{"formula": "α-cristobalite SiO2(101) with 4.9 single silanols per nm²", "case": "band of the O-H stretch of OH bonded to Hf and Si (one mode per cell) at the reacting site before the step Hf-O-H* + GaMe3 → Hf-O-GaMe2* + CH4 (earlier: HfCl4 binds at O-H and loses Cl as HCl, then H2O replaces the grafted group's Cl with OH, releasing HCl (three times)), 1.6 nm² cell", "xc": "r²SCAN+rVV10", "remark": "not checked against measurements", "infrared intensity per cell for polarization perpendicular to the surface [km/mol]": 14}